At the r2SCAN+rVV10 level, Zr(NEtMe)4 adsorbed on α-cristobalite SiO2(101) with 4.9 single silanols per nm² (coverage 0.61 per nm², reacted: ZrC12H34N4 (with H2 from the surface, on O)) (remark: this method missed its lab check; other products may be lower) shows a reactive adsorption energy from the gas (negative if exothermic) of -2.93 eV. According to ωB97M-V//r2SCAN+rVV10, H2O2(ads) on bare monoclinic-phase HfO2(-111) (coverage 0.76 per nm², reacted: split into O2H (on Hf) and H (on O), 1 O-H bond opened) (remark: other products may be lower) has a reactive adsorption energy from the gas (negative if exothermic) of -2.29 eV. At the r2SCAN+rVV10 level, N2O adsorbed on H-terminated Si(111), with one H on each top Si atom (coverage 0.87 per nm², reacted: split into N2 (unbound) and O (on Si), 1 N-O bond opened) (remark: not checked against measurements; other products may be lower) shows a reactive adsorption energy from the gas (negative if exothermic) of -3.70 eV. At the r2SCAN+rVV10 level, COS(ads) on TiN(111) with NH termination, one NH on every next nitrogen lattice site (coverage 1.08 per nm², reacted: CHNSO (with NH from the surface, on Ti)) (remark: not checked against measurements; an idealized termination; other products may be lower) shows a reactive adsorption energy from the gas (negative if exothermic) of -0.51 eV.